DFT results

When Li4CrGeO6 (space group C2) is calculated with r2SCAN+U, the magnetization M is 0.17 μB/atom.

When Cu4GaMn (space group Cmmm) is calculated with r²SCAN, the m(Mn) is 3.78 Bohr magnetons and the m(Ga) is -0.03 Bohr magnetons.

We ran r²SCAN on monoclinic Ba2BiO6Ta and found that its electron DOS mass mde is 0.60 m0, its effective density of states in the conduction band at room temperature is 1.2e+19 per cm³, its energy difference between the first and second conduction bands is 0.28 eV, its effective mass of a hole (m*h) is 0.45 m0, its mh* (DOS) is 0.84 m0 and its hole effective density of states (Nv) at room temperature is 1.9e+19 per cm³.

When Ce6Mg23Si (space group Fm-3m) is calculated with r²SCAN, the reflectance at a wavelength of 450 nm is 63 %, the reflectance at a wavelength of 550 nm is 58 %, the reflectance at a wavelength of 633 nm is 60 % and the reflectance at a wavelength of 650 nm is 61 %.

We ran r2SCAN+rVV10 on Cl6Hg2Zn (space group C2/c) and found that its average partial charge on mercury by Bader partitioning is 0.92 e, its average partial charge on zinc by Bader partitioning is 1.18 e and its average partial charge on chlorine by Bader partitioning is -0.50 e.

We ran HSE on LaSb6Sc5 (space group C2/m) and found that its computed Eg is 0.00 eV.

When BiGa5Mg6 (space group Cmmm) is calculated with r²SCAN, the Bi 6p orbital occupancy per atom is 3.9 and the centre of gravity of the occupied Bi 6p states with respect to the Fermi energy is -3.32 eV.

We ran r2SCAN+rVV10 on As3PTe4Y8 (space group R-3m) and found that its wavelength of the dip in R(λ) is 710 nm and its reflectivity at the dip wavelength is 19 %.

We ran r²SCAN on CaGe2Pt5 (space group Immm) and found that its mean Ca Bader volume is 13.3 Å3, its mean Pt Bader volume is 19.7 Å3 and its mean Ge Bader volume is 13.1 Å3.

When Rb2K3IO6 (space group C2/m) is calculated with r²SCAN, the electron DOS mass mde is 0.50 m0, the effective density of states in the conduction band at room temperature is 9e+18 per cm³, the energy difference between the first and second conduction bands is 3.09 eV, the effective mass of a hole (m*h) is 11 m0, the mh* (DOS) is 16 m0 and the hole effective density of states (Nv) at room temperature is 1.6e+21 per cm³.

When In3Pt3Sr (space group P63/m) is calculated with r²SCAN, the hyperbolic window width is 0.00 eV and the interband ε2 averaged over 800–2500 nm is 48.

When Ag2Se3Sn (space group Cmc21) is calculated with HSE, the computed smallest valence-to-conduction band separation at the same k-point is 0.69 eV, the computed SOC-corrected band gap is 0.61 eV and the computed smallest same-k valence-to-conduction gap with SOC is 0.61 eV. Experiment gives Ag2Se3Sn (phase not stated) a band gap of 0.81 eV (293 K, photoelectric gap, photoconductivity).

When CuLa2P4Pd3 (space group P-4m2) is calculated with r²SCAN, the Im ε_inter at ħω = 3 eV is 13 and the Im ε_inter at ħω = 5 eV is 7.4.

We ran r²SCAN on AlBaMgSn2 (space group I-4m2) and found that its Ba 5d PDOS at EF (states/eV/Ba atom) is 0.45, its Al 3p PDOS at EF (states/eV/Al atom) is 0.24, its Sn 5s PDOS at EF (states/eV/Sn atom) is 0.076 and its Sn 5p PDOS at EF (states/eV/Sn atom) is 0.48.

We ran r2SCAN+rVV10 shifted to the HSE06 gap on MoTe6W2 (space group P3m1) and found that its no(589 nm) is 5.04 and its refractive index n in the crystallographic c direction at λ = 589 nm is 3.69.

We ran r²SCAN on Ni4SnZr (space group F-43m) and found that its Js is 0.092 T and its spin polarisation at the Fermi level is 24 %.

When AuTa2W (space group Cmmm) is calculated with r²SCAN, the Im ε_inter at ħω = 3 eV is 17 and the Im ε_inter at ħω = 5 eV is 14.

When H2MgO8Se2 (space group P21/c) is calculated with r²SCAN, the energy above the hull (EAH) is 9 meV per atom, the E_coh is 3.77 eV per atom and the density is 3.24 g/cm3.

When EuPdIn (space group P-62m) is calculated with r²SCAN, the Eu 5d PDOS at EF (states/eV/Eu atom) is 0.46, the Eu 4f PDOS at EF (states/eV/Eu atom) is 0.83, the Pd 4d PDOS at EF (states/eV/Pd atom) is 0.18, the In 5s PDOS at EF (states/eV/In atom) is 0.034 and the In 5p PDOS at EF (states/eV/In atom) is 0.62.

We ran r2SCAN+U on MgNiO2 (space group R-3m) and found that its mean Ni spin moment together with the spin it induces in its surroundings is 2 Bohr magnetons.

When Cu2NiS3 (space group Imm2) is calculated with r²SCAN, the maximum ρλ over the transport axes is 20.5 ×10⁻¹⁶ Ω m².

We ran r²SCAN on Cu4Er3Si4 (space group Immm) and found that its plasma frequency is 3.25 eV, its r.m.s. Fermi speed is 5.77 ×10⁵ m/s, its ρ0 × λ is 29.2 ×10⁻¹⁶ Ω m², its ħω_p,min is 2.49 eV, its ħω_p (max) is 4.02 eV and its resistivity × MFP along the best axis is 21.0 ×10⁻¹⁶ Ω m².

We ran r2SCAN+rVV10 on Hg3SSe2 (space group Cmc21) and found that its rigidity modulus is 12.4 GPa, its elastic modulus is 34.7 GPa, its negative ratio of transverse to axial strain is 0.40, its density is 7.87 g/cm3, its bulk modulus is 55.3 GPa and its universal elastic anisotropy (AU) is 0.34.

We ran r²SCAN on BaGa2Zn2 (space group P4/nmm) and found that its incompressibility is 53 GPa.